DFT results

formula & space group & method & result \\
\hline
orthorhombic CrLi2Cl2F2 & Fdd2, orthorhombic & r2SCAN+U & maximum on-site magnetic moment 3.08 μ_B; saturation magnetisation μ_0M_s 0.00 T; lowest energy among non-FM spin configurations, referenced to FM -10 meV per magnetic atom \\
FeNiP & P-62m & r²SCAN & maximum on-site magnetic moment 1.52 μ_B; saturation magnetisation μ_0M_s 0.00 T; absolute value of the spin polarization at EF 0.0 %; lowest energy among non-FM spin configurations, referenced to FM -20 meV per magnetic atom \\
orthorhombic Cr2Ca3O5 & Immm, orthorhombic & r²SCAN & maximum on-site magnetic moment 2.61 μ_B; saturation magnetisation μ_0M_s 0.00 T; lowest energy among non-FM spin configurations, referenced to FM -395 meV per magnetic atom \\
monoclinic IrNa2O4 & C2/c, monoclinic & r²SCAN & maximum on-site magnetic moment 0.92 μ_B; saturation magnetisation μ_0M_s 0.00 T; lowest energy among non-FM spin configurations, referenced to FM -143 meV per magnetic atom \\